normal spinel Mg₂O₄Ti | PBEsol | calculated band gap: 4.5 eV
C4H16B5NO11 [P1], +1.5% biaxial strain in the (001) plane | rVV10 (remark: doubtful: the cell isn't fully relaxed) | calculated band gap: 5.2 eV